| formula | functional | result |
|---|---|---|
| trigonal Rb$_{2}$PtC$_{2}$(10$\bar{1}$0)/monoclinic BiVO$_{4}$(010) heterojunction | r2SCAN+rVV10 with HSE06 band edges | ΔE$_{v}$ (film relative to the substrate) 3.03 eV; ΔE$_{c}$ (film relative to the substrate) 1.38 eV |
| trigonal La$_{2}$O$_{3}$(0001)/TiO$_{2}$(110) [P4$_{2}$/mnm] heterojunction, coincidence cell 2 | r2SCAN+rVV10 with HSE06 band edges | ΔE$_{v}$ (film relative to the substrate) 0.440 eV; ΔE$_{c}$ (film relative to the substrate) 2.34 eV |
| I4/mmm Ca4As2O(001) on Pm-3m BaSnO3(100) | r2SCAN+rVV10 with HSE06 band edges | ΔE$_{v}$ (film relative to the substrate) 3.21 eV; ΔE$_{c}$ (film relative to the substrate) 2.49 eV |
| cubic SiC$_{2}$N$_{4}$(100)/monoclinic HfO$_{2}$(11$\bar{1}$) heterojunction | r2SCAN+rVV10 with HSE06 band edges | ΔE$_{v}$ (film relative to the substrate) 0.551 eV; ΔE$_{c}$ (film relative to the substrate) 0.449 eV |
| hexagonal CuAlO$_{2}$(11$\bar{2}$0)/tetragonal SnO$_{2}$(101) heterojunction | r2SCAN+rVV10 with HSE06 band edges | ΔE$_{v}$ (film relative to the substrate) 2.09 eV; ΔE$_{c}$ (film relative to the substrate) 2.74 eV |
| cubic Cu$_{3}$TaS$_{4}$(100)/rock-salt CdO(100) heterojunction | r2SCAN+rVV10 with HSE06 band edges | ΔE$_{v}$ (film relative to the substrate) 0.147 eV; ΔE$_{c}$ (film relative to the substrate) 2.12 eV |
| I23 Bi12GeO20(110) on Pnma YAlO3(001), fit 2 | r2SCAN+rVV10 with HSE06 band edges | ΔE$_{v}$ (film relative to the substrate) 0.640 eV; ΔE$_{c}$ (film relative to the substrate) -3.35 eV |
| F-43m GaAs(100) on I4mm Pb2ZrTiO6(110) [perovskite (100)] | r2SCAN+rVV10 with HSE06 band edges | ΔE$_{v}$ (film relative to the substrate) 1.95 eV |